Calculated properties

crystal	symmetry	case	theory	minimum Re–P interatomic distance in charge state +2 [angstrom]	off-center distance of the Re dopant, charge state +2 [angstrom]	minimum Re–P interatomic distance in charge state +1 [angstrom]	off-center distance of the Re dopant, charge state +1 [angstrom]	minimum Re–P interatomic distance in charge state 0 [angstrom]	off-center distance of the Re dopant, charge state 0 [angstrom]
ordered Ga<sub>0.25</sub>Al<sub>0.75</sub>P	P-43m, No. 215	Re substituting for Al, ordered alloy	r2SCAN	2.32	0.01	2.32	0.01	2.32	0.01